Simulation summary

1. FeCuSeS (#33): r2SCAN meta-GGA mass density 4.89 g/cc, signed distance to the hull of all other phases (positive above) 20 meV per atom, E_coh 3.95 eV atom⁻¹
2. Sr2SbI (#166): r2SCAN+rVV10 mass density 4.48 g/cc, signed distance to the hull of all other phases (positive above) 9 meV per atom, E_coh 3.61 eV atom⁻¹
3. K4CaSb2 (P-4m2): DFT (PBE) mass density 2.75 g/cc, signed distance to the hull of all other phases (positive above) 178 meV per atom, E_coh 1.95 eV atom⁻¹
4. LiNbIrGa (F-43m): r2SCAN meta-GGA mass density 10.45 g/cc, signed distance to the hull of all other phases (positive above) -91 meV per atom, E_coh 5.16 eV atom⁻¹
5. Zr8Mo4O15(O2)(PO4)8 (P1): r2SCAN+U mass density 3.14 g/cc, signed distance to the hull of all other phases (positive above) 17 meV per atom
6. Co4Ti2GeAs (#123): r2SCAN meta-GGA mass density 8.09 g/cc, E_coh 4.81 eV atom⁻¹, DOS at E_F 0.181 per eV per atom
7. UO3 (P2/m): r2SCAN meta-GGA mass density 6.40 g/cc, signed distance to the hull of all other phases (positive above) 9 meV per atom, E_coh 6.71 eV atom⁻¹ [expt.: UO3 (orthorhombic): density = 7.29 g/cm³ (printed as relative density)]
8. rocksaline WMgN2: r2SCAN+rVV10 mass density 10.19 g/cc, signed distance to the hull of all other phases (positive above) -225 meV per atom, E_coh 6.09 eV atom⁻¹